formula; symmetry; case; theory; remark; result
orthorhombic CoNiGeSi; Pmmm, #47; at a pressure of 6 GPa; PBEsol; -; "N(E) within ~0.2 eV of E_F 0.559 states/eV per atom; average Fermi velocity 4.690 10⁵ m/s"
TiZrCN; R3m; -; r2SCAN; -; "N(E) within ~0.2 eV of E_F 0.294 states/eV per atom; average Fermi velocity 6.815 10⁵ m/s"
FeB-type TiSi; Pnma; -; LAK; -; N(E) within ~0.2 eV of E_F 0.258 states/eV per atom
trigonal GeWS3Se; P3m1, #156; at a pressure of 3 GPa; LDA; -; N(E) within ~0.2 eV of E_F 0.331 states/eV per atom
monoclinic RuAl7; C2/m, #12; at a pressure of 3 GPa; PBEsol; -; N(E) within ~0.2 eV of E_F 0.499 states/eV per atom
orthorhombic Fe4STe3; Pmm2, #25; -; r2SCAN; -; "N(E) within ~0.2 eV of E_F 0.624 states/eV per atom; spin polarization ratio near the Fermi energy 24.04 %; largest atomic spin magnetic moment 2.572 μB"
C15 YAl2; -; -; WC; -; N(E) within ~0.2 eV of E_F 0.618 states/eV per atom
LiLaBi2; P4/nmm; +1.5% uniaxial strain along [110]; PW91; doubtful; N(E) within ~0.2 eV of E_F 0.304 states/eV per atom